compound; symmetry; system; functional; remark; isotropic ¹³C hyperfine coupling a [MHz]; axial ¹³C hyperfine coupling b (A∥ = a + 2b) [MHz]
4H-carborundum; P6₃mc; (Mg_{Si}–Oᵢ) defect complex, 4H polytype, charge -1, spin 1/2, on the quasi-cubic site of Si, about Cs symmetry, nucleus: C with 3 Si at 1.82 to 1.84 Å and 1 Mg at 2.07 Å, 3.17 Å from the atom with the most spin; r2SCAN on HSE06 geometries; in a test radical the isotropic part was over 25% off the all-electron value; 30.6; 6.22